Task: estimate the DFT-HSE06 result for an Al-for-Ga substitution (Al_Ga) in trigonal Ba-Ca-Zn-Ga compound BaCaZn₂Ga₂ (#164) (substituted fraction x = 1/8).
Answer: density of states within about 0.4 eV of the Fermi level 0.399 states/eV per atom

Q: What does DFT-HSE06 give for a neutral vacancy on the N sublattice (V_N) (6-fold site) in rhombohedral magnesium titanium tantalum nitride (Mg₃TiTa₃N₈) (#166) (calculated in a cell of 30 atoms)?
A: The density of states within about 0.4 eV of the Fermi level is 0.160 states/eV per atom.

Q: What does DFT-r2SCAN give for a Li-for-Nb substitution (Li_Nb) in Heusler NbRu₂Al (substituted fraction x = 1/8)?
A: The density of states within about 0.4 eV of the Fermi level is 0.410 states/eV per atom.

Q: What does DFT-r2SCAN give for As substituting for P in Y2PTe (R-3m) (7.69% As)?
A: The density of states within about 0.4 eV of the Fermi level is 0.347 states/eV per atom.

Q: What does DFT-r2SCAN give for Nb substituting for Zr (site 2 of 2) in Hf2Zr3CrN6 (P-3m1) (1 in 9)?
A: The density of states within about 0.4 eV of the Fermi level is 0.307 states/eV per atom, the spin polarisation near the Fermi level is -9.15 %, the net spin moment of the cell is 5.789 μB and the largest spin moment on one atom is 2.223 μB.

Q: What does DFT-PBEsol give for a neutral As vacancy in CaLaPd2As2 (P-3m1) (24-atom cell) (remark: doubtful)?
A: The density of states within about 0.4 eV of the Fermi level is 0.360 states/eV per atom.

Task: estimate the r2SCAN+D3(BJ) result for a neutral vacancy on the Cu sublattice (V_Cu) (next to 9 Cu and 4 Pt) in tetragonal Pt-Ag-Cu compound PtAgCu₃ (#107) (calculated in a cell of 45 atoms).
Answer: density of states within about 0.4 eV of the Fermi level 0.339 states/eV per atom

Q: What does r2SCAN+rVV10 give for Si substituting for Ga in Sc3Rh4Ga (R-3m) (1 in 4)?
A: The density of states within about 0.4 eV of the Fermi level is 0.377 states/eV per atom.

Task: estimate the DFT-r2SCAN result for a neutral vacancy on the Mo sublattice (V_Mo) (site 2 of 8) in triclinic WMo₉Ge₄Si₂ (#1) (calculated in a cell of 32 atoms).
Answer: density of states within about 0.4 eV of the Fermi level 0.572 states/eV per atom

Task: estimate the BEEF-vdW result for a neutral vacancy on the Mo sublattice (v_Mo) in monoclinic vanadium molybdenum germanide (VMo₄Ge₃) (#15) (calculated in a cell of 32 atoms).
Answer: density of states within about 0.4 eV of the Fermi level 0.672 states/eV per atom

Q: What does DFT-r2SCAN give for tetragonal Nb-Pt-Al compound NbPt₁₂Al₃ (#123)?
A: The density of states within about 0.4 eV of the Fermi level is 0.439 states/eV per atom.

Task: estimate the DFT (LDA) result for tetragonal gold indium antimonide (Au₂In₃Sb) (#115).
Answer: density of states within about 0.4 eV of the Fermi level 0.361 states/eV per atom

Task: estimate the DFT-r2SCAN result for a neutral vacancy on the Cu sublattice (V_Cu) in tetragonal Ti-Cu-Al compound Ti₅CuAl₄ (#123) (calculated in a cell of 40 atoms).
Answer: density of states within about 0.4 eV of the Fermi level 0.853 states/eV per atom

Q: What does DFT-r2SCAN give for monoclinic Ba-Ir-Cu compound BaIrCu (#12)?
A: The density of states within about 0.4 eV of the Fermi level is 0.454 states/eV per atom.

Q: What does DFT-HSE06 give for an Al-for-Si substitution (Al_Si) (site 2 of 4) in triclinic barium magnesium silicide (Ba₂Mg₃Si₄) (#2) (substituted fraction x = 1/16)?
A: The density of states within about 0.4 eV of the Fermi level is 0.188 states/eV per atom.

Task: estimate the HSE06+D3(BJ) result for a Zn-for-Ga substitution (Zn_Ga) (3-fold site) in monoclinic GaB₃N₂P₂ (#8) (substituted fraction x = 1/4).
Answer: density of states within about 0.4 eV of the Fermi level 0.022 states/eV per atom